Calculated properties

Formula; System; Method; Remark; Result
α-silicon nitride; Pd_{Si} center, Wyckoff 6c, CN = 4 (N), d_avg = 1.74 Å; HSE; -; "zero-phonon line (ZPL) for hole capture at q = -2 3.24 eV; lattice relaxation energy for hole capture by the -2 charge state 1.01 eV; average vibrational quantum for hole capture by a center of charge -2 66 meV; classical barrier height E_b for nonradiative h⁺ capture at q = -2 1.22 eV; peak emission energy E_em for hole capture at charge -2 (if radiative) 2.23 eV; free-to-bound emission linewidth at 300 K (hole capture in charge state -2) 0.66 eV"
the gas-phase reaction Ta(NtBu)(NEt2)3 → Ta(NtBu)H(NEt2)2 + EtN=CHMe; -; transition-state theory on ωB97M-V//PBE0-D3(BJ); not checked against measurements; "log10 k∞ (s⁻¹) at 200 °C -6.3; log10 k∞ (s⁻¹) at 300 °C -2.9; log10 k∞ (s⁻¹) at 400 °C -0.5"
gaseous CrF3; -; PBE0-D3(BJ); -; "dipole moment μ 0.01 D; HOMO energy level -9.14 eV; theoretical HOMO/LUMO gap, ΔE_H-L 5.53 eV; zero-point energy (ZPE) 16.2 kJ/mol; molar entropy under standard conditions of pressure, 298 K 306 J/(mol K); strongest infrared absorption peak, harmonic wavenumber 778 cm^-1"
Bi diffusion in the Σ9 symmetric tilt grain boundary of fcc Cu with (221) boundary plane and [1-10] tilt axis; -; r²SCAN; "this method missed its lab check; may depend on the cell's width"; "diffusion activation energy along [11-4], including any defect formation 1.69 eV; activation energy in the easiest direction minus the bulk value -0.35 eV; E_a,gb(min) − E_a,bulk + ΔE_seg -1.47 eV"
polar orthorhombic Hf₀.₅Zr₀.₅O₂ whose cation sites are 6.25% Ga and 6.25% Sc, with 3.12% of the O sites vacant to compensate; stress-free, one Hf₁₄Zr₁₄Ga₂Sc₂O₆₂ SQS, monodomain, 1 = long axis, 3 = polarization direction with fluorite as the nonpolar reference; DFT-LDA; "not checked against measurements; a more distorted form of the stress-free polar phase is lower"; "piezoelectric constant e33 -2.25 C m⁻²; piezoelectric constant e31 -2.40 C m⁻²; piezoelectric constant e32 -2.21 C m⁻²; piezoelectric constant e15 -0.23 C m⁻²; piezoelectric constant e24 0.47 C m⁻²"
wurtzite aluminum nitride; Nᵢ center, most stable geometry for each charge state; HSE; not checked against measurements; "formation energy relative to the unstrained crystal at -1.5% hydrostatic volume strain, charge -1, Fermi energy at the valence band edge 202 meV; formation energy relative to the unstrained crystal at +1.5% hydrostatic volume strain, charge -1, Fermi energy at the valence band edge -198 meV; ΔE_form (-2% biaxial strain, (001) plane, q = -1, E_F at VBM) 604 meV; ΔE_form (+2% biaxial strain, (001) plane, q = -1, E_F at VBM) -677 meV; formation enthalpy change of the defect in charge state -1 with uniaxial loading along [100] to -1% strain, preferred orientation, Fermi energy at the valence-band edge 47 meV; formation enthalpy change of the defect in charge state -1 with uniaxial loading along [100] to +1% strain, preferred orientation, Fermi energy at the valence-band edge -156 meV"
vapor-phase elimination of atomic O from RuOF₃ to give RuF₃; -; B2GP-PLYP-D3(BJ)//ωB97X-D3(BJ); not checked against measurements; bond dissociation energy D_0 4.26 eV
a-In–Ga–Zn–O with cation ratio In:Ga:Zn = 1:2:1; "O atom (of a hydroxyl; neighbours Ga at 1.87 Å (which has 4 O), In at 2.21 Å (6 O), Zn at 2.30 Å (5 O); H at 0.977 Å; 0.98 Å from the defect) at interstitial H (charge +1; as a hydroxyl; nearest metals Ga at 2.4 Å, Zn at 2.7 Å, In at 2.7 Å, Ga at 2.8 Å and In at 3.0 Å)"; HSE06 ΔSCF on r²SCAN geometries; "a learned potential made the glass; without the cell's charged background, about 0.2 eV higher per unit of positive charge"; O 1s core-level shift (CLS) from the mean O binding energy in the pristine film 2.39 eV